Relaxed structures from a DFT study of an adlayer of C2H4 on Ir(100)

They can include metastable forms and reference structures, such as a clean host or a free molecule. Learned potentials proposed many of the starting structures, and made any amorphous part.

A slab (C14H28Ir80), relaxed in rev-vdW-DF2 with the first 48 atoms held:
122
Lattice="10.9144 0 0 0 10.9144 0 0 0 25" pbc="T T F"
Ir 0 0 6
Ir 2.729 0 6
Ir 5.457 0 6
Ir 8.186 0 6
Ir 0 2.729 6
Ir 2.729 2.729 6
Ir 5.457 2.729 6
Ir 8.186 2.729 6
Ir 0 5.457 6
Ir 2.729 5.457 6
Ir 5.457 5.457 6
Ir 8.186 5.457 6
Ir 0 8.186 6
Ir 2.729 8.186 6
Ir 5.457 8.186 6
Ir 8.186 8.186 6
Ir 1.364 1.364 7.929
Ir 4.093 1.364 7.929
Ir 6.822 1.364 7.929
Ir 9.55 1.364 7.929
Ir 1.364 4.093 7.929
Ir 4.093 4.093 7.929
Ir 6.822 4.093 7.929
Ir 9.55 4.093 7.929
Ir 1.364 6.822 7.929
Ir 4.093 6.822 7.929
Ir 6.822 6.822 7.929
Ir 9.55 6.822 7.929
Ir 1.364 9.55 7.929
Ir 4.093 9.55 7.929
Ir 6.822 9.55 7.929
Ir 9.55 9.55 7.929
Ir 0 0 9.859
Ir 2.729 0 9.859
Ir 5.457 0 9.859
Ir 8.186 0 9.859
Ir 0 2.729 9.859
Ir 2.729 2.729 9.859
Ir 5.457 2.729 9.859
Ir 8.186 2.729 9.859
Ir 0 5.457 9.859
Ir 2.729 5.457 9.859
Ir 5.457 5.457 9.859
Ir 8.186 5.457 9.859
Ir 0 8.186 9.859
Ir 2.729 8.186 9.859
Ir 5.457 8.186 9.859
Ir 8.186 8.186 9.859
Ir 1.387 1.367 11.813
Ir 4.104 1.374 11.841
Ir 6.809 1.357 11.841
Ir 9.542 1.379 11.831
Ir 1.342 4.09 11.813
Ir 4.101 4.078 11.831
Ir 6.834 4.099 11.841
Ir 9.539 4.083 11.841
Ir 1.342 6.815 11.806
Ir 4.086 6.819 11.807
Ir 6.838 6.827 11.837
Ir 9.546 6.837 11.828
Ir 4.096 9.535 11.828
Ir 6.804 9.544 11.837
Ir 1.387 9.557 11.806
Ir 9.556 9.552 11.807
Ir 2.716 5.46 13.591
Ir 0.012 10.912 13.591
Ir 2.754 0.009 13.689
Ir 0.026 2.685 13.685
Ir 5.485 2.731 13.706
Ir 8.159 2.724 13.706
Ir 2.702 2.772 13.685
Ir 10.889 5.449 13.689
Ir 5.443 5.463 13.657
Ir 8.219 5.5 13.696
Ir 5.436 8.126 13.696
Ir 0.032 8.215 13.664
Ir 2.696 8.158 13.665
Ir 8.206 8.245 13.695
Ir 5.424 10.871 13.696
Ir 8.2 10.907 13.657
C 3.365 0.081 15.736
C 0.717 2.356 15.699
C 2.011 3.104 15.699
C 10.279 5.381 15.737
C 8.839 5.759 15.729
C 5.314 5.905 15.718
C 5.279 7.382 15.721
C 2.064 7.947 15.696
C 0.661 8.431 15.696
C 8.358 8.984 15.721
C 8.33 10.461 15.718
C 4.802 10.607 15.729
C 7.566 2.668 15.758
C 6.078 2.783 15.758
H 0.861 1.283 15.893
H 1.866 4.177 15.891
H 8.662 6.785 16.042
H 2.146 6.886 15.979
H 0.579 9.493 15.977
H 4.971 9.579 16.039
H 9.241 0.028 16.104
H 3.224 1.102 16.088
H 10.427 4.362 16.092
H 4.404 5.42 16.104
H 4.351 7.782 16.126
H 9.284 8.58 16.129
H 7.942 1.732 16.167
H 5.555 1.956 16.242
H 8.088 3.495 16.244
H 5.703 3.719 16.169
H 6.211 5.495 16.192
H 6.132 7.819 16.247
H 7.502 8.55 16.244
H 7.434 10.874 16.194
H 5.461 0.345 16.315
H 8.185 5.101 16.313
H 0.035 6.058 16.28
H 10.886 7.834 16.305
H 2.754 8.547 16.304
H 2.69 10.324 16.282
H 2.807 2.728 16.36
H 10.835 2.733 16.359

A slab (C14H28Ir80), relaxed in rev-vdW-DF2 with the first 48 atoms held:
122
Lattice="10.9144 0 0 0 10.9144 0 0 0 25" pbc="T T F"
Ir 0 0 6
Ir 2.729 0 6
Ir 5.457 0 6
Ir 8.186 0 6
Ir 0 2.729 6
Ir 2.729 2.729 6
Ir 5.457 2.729 6
Ir 8.186 2.729 6
Ir 0 5.457 6
Ir 2.729 5.457 6
Ir 5.457 5.457 6
Ir 8.186 5.457 6
Ir 0 8.186 6
Ir 2.729 8.186 6
Ir 5.457 8.186 6
Ir 8.186 8.186 6
Ir 1.364 1.364 7.929
Ir 4.093 1.364 7.929
Ir 6.822 1.364 7.929
Ir 9.55 1.364 7.929
Ir 1.364 4.093 7.929
Ir 4.093 4.093 7.929
Ir 6.822 4.093 7.929
Ir 9.55 4.093 7.929
Ir 1.364 6.822 7.929
Ir 4.093 6.822 7.929
Ir 6.822 6.822 7.929
Ir 9.55 6.822 7.929
Ir 1.364 9.55 7.929
Ir 4.093 9.55 7.929
Ir 6.822 9.55 7.929
Ir 9.55 9.55 7.929
Ir 0 0 9.859
Ir 2.729 0 9.859
Ir 5.457 0 9.859
Ir 8.186 0 9.859
Ir 0 2.729 9.859
Ir 2.729 2.729 9.859
Ir 5.457 2.729 9.859
Ir 8.186 2.729 9.859
Ir 0 5.457 9.859
Ir 2.729 5.457 9.859
Ir 5.457 5.457 9.859
Ir 8.186 5.457 9.859
Ir 0 8.186 9.859
Ir 2.729 8.186 9.859
Ir 5.457 8.186 9.859
Ir 8.186 8.186 9.859
Ir 1.377 1.353 11.803
Ir 4.078 1.37 11.8
Ir 6.81 1.361 11.803
Ir 9.557 1.365 11.803
Ir 1.357 4.109 11.834
Ir 4.076 4.095 11.808
Ir 6.833 4.106 11.829
Ir 9.555 4.094 11.83
Ir 1.352 6.809 11.85
Ir 4.096 6.822 11.825
Ir 6.837 6.817 11.844
Ir 1.364 9.536 11.809
Ir 4.101 9.539 11.81
Ir 9.541 9.537 11.845
Ir 6.824 9.558 11.832
Ir 9.554 6.84 11.866
Ir 5.451 2.729 13.586
Ir 2.74 8.188 13.619
Ir 0.006 10.906 13.596
Ir 5.432 0.043 13.664
Ir 8.194 0.047 13.681
Ir 0.023 2.672 13.658
Ir 2.698 2.728 13.684
Ir 8.175 2.707 13.659
Ir 5.444 5.415 13.674
Ir 8.22 5.444 13.711
Ir 10.892 5.417 13.709
Ir 2.767 5.476 13.698
Ir 5.457 8.188 13.675
Ir 8.127 8.215 13.718
Ir 2.762 10.891 13.671
Ir 10.885 8.213 13.799
C 0.635 2.062 15.628
C 4.819 0.403 15.682
C 8.259 0.703 15.721
H 0.677 0.961 15.745
C 8.094 2.177 15.714
C 1.987 2.688 15.7
C 4.853 5.027 15.693
C 3.504 5.67 15.716
C 5.911 8.198 15.741
C 7.382 8.401 15.737
C 3.447 10.731 15.695
C 10.329 5.22 15.757
C 8.84 5.326 15.753
C 1.065 8.233 15.772
H 4.823 1.481 15.906
H 4.798 3.947 15.897
C 10.579 8.5 15.892
H 3.568 6.738 15.963
H 1.742 9.063 15.957
H 3.491 9.668 15.966
H 9.231 0.382 16.123
H 7.118 2.516 16.096
H 1.903 3.72 16.05
H 10.701 4.263 16.129
H 1.437 7.252 16.067
H 7.691 9.385 16.084
H 10.258 9.515 16.136
H 7.444 0.187 16.239
H 8.905 2.716 16.213
H 8.31 4.477 16.189
H 8.48 6.238 16.228
H 5.614 7.236 16.162
H 5.331 8.992 16.219
H 2.702 0.326 16.324
H 2.747 2.159 16.292
H 10.797 2.456 16.328
H 5.634 5.473 16.328
H 10.84 6.028 16.293
H 7.918 7.644 16.312
H 9.933 7.73 16.31
H 5.554 10.811 16.323
H 2.759 5.185 16.364

A slab (C16H32Ir80), relaxed in rev-vdW-DF2 with the first 48 atoms held:
128
Lattice="10.9144 0 0 0 10.9144 0 0 0 25" pbc="T T F"
Ir 0 0 6
Ir 2.729 0 6
Ir 5.457 0 6
Ir 8.186 0 6
Ir 0 2.729 6
Ir 2.729 2.729 6
Ir 5.457 2.729 6
Ir 8.186 2.729 6
Ir 0 5.457 6
Ir 2.729 5.457 6
Ir 5.457 5.457 6
Ir 8.186 5.457 6
Ir 0 8.186 6
Ir 2.729 8.186 6
Ir 5.457 8.186 6
Ir 8.186 8.186 6
Ir 1.364 1.364 7.929
Ir 4.093 1.364 7.929
Ir 6.822 1.364 7.929
Ir 9.55 1.364 7.929
Ir 1.364 4.093 7.929
Ir 4.093 4.093 7.929
Ir 6.822 4.093 7.929
Ir 9.55 4.093 7.929
Ir 1.364 6.822 7.929
Ir 4.093 6.822 7.929
Ir 6.822 6.822 7.929
Ir 9.55 6.822 7.929
Ir 1.364 9.55 7.929
Ir 4.093 9.55 7.929
Ir 6.822 9.55 7.929
Ir 9.55 9.55 7.929
Ir 0 0 9.859
Ir 2.729 0 9.859
Ir 5.457 0 9.859
Ir 8.186 0 9.859
Ir 0 2.729 9.859
Ir 2.729 2.729 9.859
Ir 5.457 2.729 9.859
Ir 8.186 2.729 9.859
Ir 0 5.457 9.859
Ir 2.729 5.457 9.859
Ir 5.457 5.457 9.859
Ir 8.186 5.457 9.859
Ir 0 8.186 9.859
Ir 2.729 8.186 9.859
Ir 5.457 8.186 9.859
Ir 8.186 8.186 9.859
Ir 1.373 1.349 11.826
Ir 4.084 1.381 11.826
Ir 6.806 1.374 11.826
Ir 9.566 1.355 11.826
Ir 1.355 4.109 11.826
Ir 4.077 4.103 11.826
Ir 6.837 4.084 11.826
Ir 9.559 4.077 11.826
Ir 1.349 6.831 11.826
Ir 4.109 6.814 11.826
Ir 6.831 6.806 11.826
Ir 9.541 6.837 11.826
Ir 1.38 9.542 11.826
Ir 4.102 9.536 11.826
Ir 6.813 9.566 11.826
Ir 9.535 9.559 11.826
Ir 5.425 0.023 13.675
Ir 8.164 0.032 13.675
Ir 0.033 2.706 13.675
Ir 8.207 2.695 13.675
Ir 2.696 2.752 13.675
Ir 5.436 2.763 13.676
Ir 5.479 5.426 13.675
Ir 8.219 5.435 13.675
Ir 2.707 5.492 13.676
Ir 10.882 5.478 13.675
Ir 2.751 8.155 13.674
Ir 5.49 8.165 13.675
Ir 8.153 8.207 13.675
Ir 10.892 8.218 13.675
Ir 0.022 10.881 13.676
Ir 2.761 10.894 13.675
C 4.813 0.172 15.717
C 8.024 0.639 15.718
C 8.348 2.081 15.718
C 0.645 2.562 15.718
C 2.084 2.901 15.717
C 5.295 3.381 15.717
C 5.619 4.823 15.718
C 8.831 5.289 15.717
C 10.273 5.613 15.718
C 2.565 6.112 15.717
C 2.893 7.553 15.718
C 6.101 8.029 15.718
C 7.545 8.346 15.718
C 10.752 8.823 15.718
C 0.165 10.265 15.717
C 3.371 10.763 15.718
H 7.017 0.434 16.074
H 5.018 1.181 16.07
H 0.451 1.55 16.069
H 9.356 2.285 16.072
H 4.287 3.177 16.072
H 2.277 3.912 16.068
H 8.626 4.281 16.071
H 6.626 5.028 16.074
H 1.555 5.912 16.07
H 10.476 6.621 16.075
H 5.892 7.023 16.075
H 3.902 7.755 16.072
H 9.744 8.621 16.073
H 7.754 9.352 16.075
H 3.167 9.756 16.076
H 1.174 10.465 16.07
H 8.736 0.013 16.264
H 2.744 0.562 16.262
H 2.717 2.199 16.27
H 7.638 2.707 16.266
H 6.005 2.755 16.267
H 0.012 3.264 16.269
H 10.901 4.901 16.263
H 4.907 5.45 16.264
H 3.272 5.484 16.268
H 8.205 5.999 16.267
H 8.168 7.631 16.264
H 0.547 8.195 16.265
H 2.184 8.182 16.265
H 5.478 8.745 16.264
H 5.439 10.377 16.268
H 10.371 10.893 16.268

A slab (C16H32Ir80), relaxed in rev-vdW-DF2 with the first 48 atoms held:
128
Lattice="10.9144 0 0 0 10.9144 0 0 0 25" pbc="T T F"
Ir 0 0 6
Ir 2.729 0 6
Ir 5.457 0 6
Ir 8.186 0 6
Ir 0 2.729 6
Ir 2.729 2.729 6
Ir 5.457 2.729 6
Ir 8.186 2.729 6
Ir 0 5.457 6
Ir 2.729 5.457 6
Ir 5.457 5.457 6
Ir 8.186 5.457 6
Ir 0 8.186 6
Ir 2.729 8.186 6
Ir 5.457 8.186 6
Ir 8.186 8.186 6
Ir 1.364 1.364 7.929
Ir 4.093 1.364 7.929
Ir 6.822 1.364 7.929
Ir 9.55 1.364 7.929
Ir 1.364 4.093 7.929
Ir 4.093 4.093 7.929
Ir 6.822 4.093 7.929
Ir 9.55 4.093 7.929
Ir 1.364 6.822 7.929
Ir 4.093 6.822 7.929
Ir 6.822 6.822 7.929
Ir 9.55 6.822 7.929
Ir 1.364 9.55 7.929
Ir 4.093 9.55 7.929
Ir 6.822 9.55 7.929
Ir 9.55 9.55 7.929
Ir 0 0 9.859
Ir 2.729 0 9.859
Ir 5.457 0 9.859
Ir 8.186 0 9.859
Ir 0 2.729 9.859
Ir 2.729 2.729 9.859
Ir 5.457 2.729 9.859
Ir 8.186 2.729 9.859
Ir 0 5.457 9.859
Ir 2.729 5.457 9.859
Ir 5.457 5.457 9.859
Ir 8.186 5.457 9.859
Ir 0 8.186 9.859
Ir 2.729 8.186 9.859
Ir 5.457 8.186 9.859
Ir 8.186 8.186 9.859
Ir 1.361 1.339 11.824
Ir 4.093 1.364 11.838
Ir 6.826 1.389 11.824
Ir 9.55 1.365 11.838
Ir 1.364 4.093 11.816
Ir 4.067 4.089 11.824
Ir 6.821 4.093 11.816
Ir 9.575 4.097 11.824
Ir 1.368 6.847 11.824
Ir 4.093 6.821 11.839
Ir 6.817 6.796 11.824
Ir 9.55 6.822 11.838
Ir 6.822 9.55 11.816
Ir 9.525 9.547 11.824
Ir 1.365 9.55 11.816
Ir 4.119 9.553 11.824
Ir 5.509 0.018 13.679
Ir 8.168 0.037 13.672
Ir 0.018 2.692 13.672
Ir 2.677 2.71 13.679
Ir 5.421 2.745 13.671
Ir 8.206 2.781 13.68
Ir 5.436 5.403 13.681
Ir 8.221 5.44 13.671
Ir 0.05 5.477 13.679
Ir 2.709 5.494 13.673
Ir 5.476 8.148 13.673
Ir 2.749 8.238 13.68
Ir 8.135 8.167 13.679
Ir 10.879 8.204 13.672
Ir 2.765 10.897 13.671
Ir 10.895 10.863 13.679
C 6.189 0.162 15.713
C 7.661 0.333 15.715
C 0.526 2.4 15.715
C 1.998 2.562 15.713
C 5.129 3.239 15.715
C 8.357 3.468 15.713
C 5.281 4.712 15.714
C 8.509 4.941 15.715
C 0.724 5.628 15.713
C 2.197 5.793 15.715
C 5.988 7.846 15.715
C 7.46 8.019 15.713
C 10.588 8.71 15.715
C 2.902 8.923 15.713
C 10.746 10.183 15.713
C 3.059 10.396 15.715
H 8.007 1.303 16.064
H 0.174 1.433 16.066
H 4.167 2.876 16.069
H 9.472 5.302 16.07
H 2.546 6.761 16.064
H 5.645 6.875 16.063
H 9.623 8.355 16.068
H 4.025 10.752 16.067
H 5.629 0.987 16.156
H 2.554 1.732 16.152
H 9.19 2.917 16.152
H 7.431 3.156 16.191
H 2.306 3.49 16.191
H 0.418 4.7 16.192
H 6.207 5.023 16.194
H 4.447 5.263 16.152
H 0.166 6.458 16.151
H 8.023 7.195 16.154
H 3.734 8.369 16.152
H 1.975 8.615 16.192
H 7.76 8.951 16.187
H 5.888 10.144 16.186
H 0.759 10.492 16.189
H 9.915 10.737 16.152
H 2.279 0.005 16.273
H 5.914 2.718 16.269
H 0 3.178 16.273
H 2.723 5.017 16.277
H 7.724 5.462 16.268
H 0.455 8.187 16.272
H 5.457 8.617 16.279
H 8.192 10.473 16.275

A slab (C18H36Ir80), relaxed in rev-vdW-DF2 with the first 48 atoms held:
134
Lattice="10.9144 0 0 0 10.9144 0 0 0 25" pbc="T T F"
Ir 0 0 6
Ir 2.729 0 6
Ir 5.457 0 6
Ir 8.186 0 6
Ir 0 2.729 6
Ir 2.729 2.729 6
Ir 5.457 2.729 6
Ir 8.186 2.729 6
Ir 0 5.457 6
Ir 2.729 5.457 6
Ir 5.457 5.457 6
Ir 8.186 5.457 6
Ir 0 8.186 6
Ir 2.729 8.186 6
Ir 5.457 8.186 6
Ir 8.186 8.186 6
Ir 1.364 1.364 7.929
Ir 4.093 1.364 7.929
Ir 6.822 1.364 7.929
Ir 9.55 1.364 7.929
Ir 1.364 4.093 7.929
Ir 4.093 4.093 7.929
Ir 6.822 4.093 7.929
Ir 9.55 4.093 7.929
Ir 1.364 6.822 7.929
Ir 4.093 6.822 7.929
Ir 6.822 6.822 7.929
Ir 9.55 6.822 7.929
Ir 1.364 9.55 7.929
Ir 4.093 9.55 7.929
Ir 6.822 9.55 7.929
Ir 9.55 9.55 7.929
Ir 0 0 9.859
Ir 2.729 0 9.859
Ir 5.457 0 9.859
Ir 8.186 0 9.859
Ir 0 2.729 9.859
Ir 2.729 2.729 9.859
Ir 5.457 2.729 9.859
Ir 8.186 2.729 9.859
Ir 0 5.457 9.859
Ir 2.729 5.457 9.859
Ir 5.457 5.457 9.859
Ir 8.186 5.457 9.859
Ir 0 8.186 9.859
Ir 2.729 8.186 9.859
Ir 5.457 8.186 9.859
Ir 8.186 8.186 9.859
Ir 1.372 1.364 11.821
Ir 4.069 1.394 11.839
Ir 6.78 1.372 11.831
Ir 9.549 1.359 11.807
Ir 1.382 4.101 11.835
Ir 9.533 4.085 11.835
Ir 1.365 6.827 11.807
Ir 4.135 6.814 11.831
Ir 6.845 6.792 11.839
Ir 9.543 6.822 11.821
Ir 1.37 9.545 11.796
Ir 4.101 9.541 11.807
Ir 6.814 9.559 11.807
Ir 9.545 9.555 11.796
Ir 4.095 4.099 11.87
Ir 6.819 4.086 11.869
Ir 8.147 0.003 13.644
Ir 10.903 2.705 13.632
Ir 0.012 5.481 13.632
Ir 2.768 8.182 13.644
Ir 8.219 8.198 13.637
Ir 2.695 10.902 13.637
Ir 8.198 2.658 13.681
Ir 2.717 5.527 13.681
Ir 0.018 8.219 13.653
Ir 5.546 8.214 13.689
Ir 5.369 10.886 13.689
Ir 10.897 10.881 13.653
Ir 5.509 2.711 13.758
Ir 2.65 2.758 13.769
Ir 8.265 5.427 13.769
Ir 5.406 5.474 13.758
C 4.236 2.705 15.616
C 6.68 5.48 15.615
C 7.822 0.518 15.667
C 8.313 1.91 15.691
C 0.284 2.607 15.694
C 1.681 3 15.732
C 9.234 5.185 15.732
C 10.631 5.578 15.694
C 2.603 6.275 15.691
C 3.094 7.667 15.667
C 7.987 8.312 15.697
C 6.523 8.479 15.685
C 0.052 8.811 15.698
C 10.863 10.289 15.698
C 4.392 10.62 15.685
C 2.928 10.787 15.696
C 5.639 2.632 15.839
C 5.277 5.553 15.838
H 6.77 0.384 15.905
H 3.733 1.797 15.875
H 3.751 3.616 15.931
H 7.164 4.569 15.932
H 7.182 6.388 15.876
H 4.146 7.801 15.904
H 6.303 9.505 15.942
H 4.612 9.594 15.942
H 9.347 1.899 15.992
H 1.845 4.053 15.96
H 9.071 4.132 15.96
H 1.568 6.286 15.992
H 0.147 1.591 16.057
H 10.769 6.595 16.058
H 0.98 8.437 16.123
H 8.516 9.181 16.074
H 2.4 9.919 16.073
H 9.936 10.663 16.123
H 2.517 0.756 16.188
H 6.005 1.697 16.236
H 10.511 3.281 16.204
H 0.404 4.904 16.203
H 4.911 6.488 16.235
H 8.399 7.429 16.188
H 10.137 8.31 16.194
H 0.778 10.79 16.194
H 7.774 2.611 16.337
H 6.109 3.472 16.328
H 4.807 4.714 16.328
H 3.142 5.573 16.337
H 2.535 8.334 16.329
H 8.381 10.765 16.329
H 4.936 0.382 16.354
H 2.24 2.396 16.45
H 5.979 7.803 16.353
H 8.676 5.789 16.45

A slab (C18H36Ir80), relaxed in rev-vdW-DF2 with the first 48 atoms held:
134
Lattice="10.9144 0 0 0 10.9144 0 0 0 25" pbc="T T F"
Ir 0 0 6
Ir 2.729 0 6
Ir 5.457 0 6
Ir 8.186 0 6
Ir 0 2.729 6
Ir 2.729 2.729 6
Ir 5.457 2.729 6
Ir 8.186 2.729 6
Ir 0 5.457 6
Ir 2.729 5.457 6
Ir 5.457 5.457 6
Ir 8.186 5.457 6
Ir 0 8.186 6
Ir 2.729 8.186 6
Ir 5.457 8.186 6
Ir 8.186 8.186 6
Ir 1.364 1.364 7.929
Ir 4.093 1.364 7.929
Ir 6.822 1.364 7.929
Ir 9.55 1.364 7.929
Ir 1.364 4.093 7.929
Ir 4.093 4.093 7.929
Ir 6.822 4.093 7.929
Ir 9.55 4.093 7.929
Ir 1.364 6.822 7.929
Ir 4.093 6.822 7.929
Ir 6.822 6.822 7.929
Ir 9.55 6.822 7.929
Ir 1.364 9.55 7.929
Ir 4.093 9.55 7.929
Ir 6.822 9.55 7.929
Ir 9.55 9.55 7.929
Ir 0 0 9.859
Ir 2.729 0 9.859
Ir 5.457 0 9.859
Ir 8.186 0 9.859
Ir 0 2.729 9.859
Ir 2.729 2.729 9.859
Ir 5.457 2.729 9.859
Ir 8.186 2.729 9.859
Ir 0 5.457 9.859
Ir 2.729 5.457 9.859
Ir 5.457 5.457 9.859
Ir 8.186 5.457 9.859
Ir 0 8.186 9.859
Ir 2.729 8.186 9.859
Ir 5.457 8.186 9.859
Ir 8.186 8.186 9.859
Ir 1.358 1.369 11.796
Ir 4.098 1.359 11.796
Ir 6.829 1.355 11.807
Ir 9.542 1.373 11.807
Ir 1.362 4.088 11.807
Ir 4.1 4.093 11.822
Ir 6.797 4.122 11.838
Ir 9.507 4.101 11.83
Ir 1.346 6.814 11.835
Ir 4.11 6.828 11.836
Ir 6.863 9.542 11.83
Ir 9.573 9.521 11.838
Ir 1.356 9.551 11.821
Ir 4.093 9.555 11.807
Ir 6.822 6.828 11.869
Ir 9.547 6.815 11.869
Ir 0.032 0.014 13.637
Ir 5.423 2.715 13.637
Ir 10.874 2.733 13.645
Ir 2.715 5.434 13.632
Ir 2.74 8.209 13.632
Ir 5.495 10.91 13.645
Ir 2.745 0.034 13.652
Ir 8.273 0.028 13.689
Ir 2.71 2.695 13.653
Ir 8.097 2.7 13.688
Ir 0.01 5.388 13.681
Ir 5.445 8.255 13.681
Ir 8.234 5.44 13.752
Ir 5.378 5.486 13.773
Ir 0.077 8.157 13.77
Ir 8.135 8.204 13.756
C 6.946 5.435 15.611
C 9.409 8.207 15.617
C 10.709 0.132 15.696
C 9.244 0.295 15.685
C 2.773 0.625 15.698
C 2.671 2.103 15.698
C 7.112 2.434 15.683
C 5.649 2.598 15.697
C 10.543 3.253 15.667
C 0.113 4.648 15.693
C 2.999 5.334 15.694
C 4.398 5.722 15.733
C 1.047 7.921 15.732
C 2.446 8.308 15.693
C 5.331 8.996 15.693
C 5.816 10.391 15.668
C 8.352 5.361 15.828
C 8.005 8.281 15.835
H 9.022 1.32 15.946
H 7.334 1.408 15.938
H 9.492 3.115 15.903
H 6.45 4.526 15.883
H 6.467 6.346 15.939
H 9.892 7.296 15.936
H 9.909 9.116 15.88
H 6.866 10.53 15.91
H 1.145 4.642 16.002
H 4.565 6.774 15.964
H 0.878 6.87 15.964
H 4.298 9.003 15.997
H 3.7 0.25 16.125
H 0.321 1.001 16.074
H 5.122 1.727 16.072
H 1.743 2.477 16.121
H 2.855 4.319 16.057
H 2.588 9.323 16.057
H 1.943 0.124 16.192
H 3.5 2.603 16.195
H 5.236 3.48 16.189
H 8.716 4.427 16.229
H 2.315 6.013 16.2
H 3.13 7.63 16.202
H 7.639 9.216 16.232
H 0.207 10.164 16.189
H 5.252 0.141 16.329
H 0.189 2.589 16.331
H 10.481 5.347 16.334
H 8.822 6.201 16.319
H 7.532 7.442 16.322
H 5.874 8.297 16.337
H 7.656 3.11 16.352
H 0.491 8.531 16.448
H 8.704 10.531 16.354
H 4.953 5.114 16.451

A slab (C18H36Ir80), relaxed in rev-vdW-DF2 with the first 48 atoms held:
134
Lattice="10.9144 0 0 0 10.9144 0 0 0 25" pbc="T T F"
Ir 0 0 6
Ir 2.729 0 6
Ir 5.457 0 6
Ir 8.186 0 6
Ir 0 2.729 6
Ir 2.729 2.729 6
Ir 5.457 2.729 6
Ir 8.186 2.729 6
Ir 0 5.457 6
Ir 2.729 5.457 6
Ir 5.457 5.457 6
Ir 8.186 5.457 6
Ir 0 8.186 6
Ir 2.729 8.186 6
Ir 5.457 8.186 6
Ir 8.186 8.186 6
Ir 1.364 1.364 7.929
Ir 4.093 1.364 7.929
Ir 6.822 1.364 7.929
Ir 9.55 1.364 7.929
Ir 1.364 4.093 7.929
Ir 4.093 4.093 7.929
Ir 6.822 4.093 7.929
Ir 9.55 4.093 7.929
Ir 1.364 6.822 7.929
Ir 4.093 6.822 7.929
Ir 6.822 6.822 7.929
Ir 9.55 6.822 7.929
Ir 1.364 9.55 7.929
Ir 4.093 9.55 7.929
Ir 6.822 9.55 7.929
Ir 9.55 9.55 7.929
Ir 0 0 9.859
Ir 2.729 0 9.859
Ir 5.457 0 9.859
Ir 8.186 0 9.859
Ir 0 2.729 9.859
Ir 2.729 2.729 9.859
Ir 5.457 2.729 9.859
Ir 8.186 2.729 9.859
Ir 0 5.457 9.859
Ir 2.729 5.457 9.859
Ir 5.457 5.457 9.859
Ir 8.186 5.457 9.859
Ir 0 8.186 9.859
Ir 2.729 8.186 9.859
Ir 5.457 8.186 9.859
Ir 8.186 8.186 9.859
Ir 1.374 1.373 11.816
Ir 4.073 1.396 11.835
Ir 6.781 1.367 11.826
Ir 9.552 1.366 11.805
Ir 1.365 4.127 11.848
Ir 6.815 4.06 11.826
Ir 9.549 4.095 11.835
Ir 1.348 6.831 11.838
Ir 4.111 6.816 11.826
Ir 6.837 6.817 11.799
Ir 9.564 6.822 11.847
Ir 1.365 9.522 11.821
Ir 4.09 9.539 11.811
Ir 9.55 9.537 11.813
Ir 6.812 9.571 11.8
Ir 4.089 4.096 11.86
Ir 8.148 0.001 13.633
Ir 0.006 2.712 13.633
Ir 8.188 8.179 13.644
Ir 2.705 10.906 13.639
Ir 10.907 10.913 13.619
Ir 8.214 2.666 13.681
Ir 2.67 2.763 13.747
Ir 8.152 5.429 13.655
Ir 2.759 5.505 13.69
Ir 5.501 5.485 13.671
Ir 0.008 8.246 13.747
Ir 2.778 8.158 13.683
Ir 5.527 8.213 13.665
Ir 5.369 10.901 13.68
Ir 5.516 2.727 13.769
Ir 10.899 5.417 13.76
C 6.42 8.614 15.632
C 7.937 0.462 15.668
C 8.449 1.846 15.672
C 0.412 2.594 15.683
C 4.428 2.826 15.713
C 1.808 2.989 15.728
C 7.572 5.209 15.678
C 6.128 5.558 15.702
C 2.932 6.087 15.728
C 10.656 6.587 15.693
C 3.101 7.56 15.705
C 7.836 8.252 15.7
C 0.052 9.164 15.72
C 0.032 10.611 15.679
C 4.436 10.675 15.683
C 2.978 10.811 15.699
C 10.635 5.188 15.845
H 9.715 7.096 15.81
H 6.359 9.681 15.752
H 9.502 1.833 15.879
C 5.813 2.642 15.865
H 7.792 4.175 15.937
H 6.906 0.353 15.995
H 0.313 1.585 16.032
H 3.852 1.954 15.953
H 3.992 3.781 15.973
H 2.001 4.027 15.97
H 4.098 7.867 16.019
H 4.662 9.662 15.972
H 0.936 0.124 16.089
H 10.082 0.151 16.149
H 9.701 4.697 16.089
H 5.945 6.552 16.085
H 0.618 7.065 16.104
H 0.983 8.796 16.148
H 8.453 9.039 16.129
H 2.479 9.928 16.1
H 2.579 0.788 16.18
H 6.133 1.673 16.213
H 10.612 3.2 16.228
H 3.775 5.561 16.184
H 2.015 5.792 16.241
H 8.026 7.325 16.226
H 4.973 0.461 16.33
H 6.399 3.444 16.277
H 0.585 4.774 16.347
H 5.486 4.874 16.26
H 8.215 5.831 16.304
H 2.373 8.084 16.337
H 10.129 8.746 16.272
H 8.531 10.668 16.252
H 2.359 2.375 16.44
H 7.974 2.524 16.388
H 5.772 8.127 16.376
